Computed values

A sheet of PbSnI6 (+4.8% biaxial strain in its plane) was studied in LDA, where its ionization potential (IP) equals 6.6 eV. A sheet of SnCdSSe (+0.8% biaxial strain in its plane) was studied in LDA (remark: doubtful), where its ionization potential (IP) equals 4.8 eV. An ultrathin sheet of SnPtSe₄ (ΔL/L0 = +2.4% along the in-plane direction orthogonal to a shortest lattice vector, other dimensions clamped) was studied in PBE0@PBE, where its ionization potential (IP) equals 6.4 eV. Within vdW-DF-cx, a sheet of Mo2SSe3 (+3% uniaxial strain along a shortest lattice vector) (remark: doubtful) is found to have an ionization potential (IP) of 5.5 eV. An ultrathin sheet of HfSeO was studied in LDA (remark: doubtful), where its ionization potential (IP) equals 4.3 eV. A sheet of GeBiInTe4 was studied in PBE (remark: doubtful), where its ionization potential (IP) equals 4.9 eV. Within LDA, an ultrathin sheet of HfSSe (remark: doubtful) is found to have an ionization potential (IP) of 5.8 eV. An ultrathin sheet of ordered VS₁.₅Se₀.₅ (isotropic in-plane strain of +1%) was studied in HSEsol (remark: doubtful: this k-mesh is coarse for a metal), where its ionization potential (IP) equals 6.5 eV. Within PBE+rVV10L, a sheet of WMoTe4 (-1.2% biaxial strain in its plane) is found to have an ionization potential (IP) of 4.8 eV. An ultrathin sheet of WS₂ (isotropic in-plane strain of +1%) was studied in r2SCAN, where its ionization potential (IP) equals 5.8 eV. A sheet of CoCl2 was studied in r2SCAN, where its ionization potential (IP) equals 6.9 eV. Within PBE, an ultrathin sheet of MoTe₄Br (ΔL/L0 = +2% along the in-plane direction orthogonal to a shortest lattice vector, other dimensions clamped) is found to have an ionization potential (IP) of 4.9 eV. Within PW91, an ultrathin sheet of Mg₂SnSe₆S (remark: doubtful) is found to have an ionization potential (IP) of 6.3 eV. Within r2SCAN, an ultrathin sheet of SnMgO₂ (uniaxial strain of +3% parallel to the shortest primitive vector) (remark: doubtful) is found to have an ionization potential (IP) of 3.7 eV. Within revPBE, a sheet of SiGeS2Se2 is found to have an ionization potential (IP) of 5.8 eV. An ultrathin sheet of Sn₂GeS₆ was studied in PBE, where its ionization potential (IP) equals 6.7 eV.